| compound | case | method | calculated energy band gap [eV] | experimental value |
|---|---|---|---|---|
| AlSb | -1% axial strain in the [110] direction | WC | 1.07 | unstrained AlSb (zincblende, F-43m): band gap = 1.58 eV (300 K) |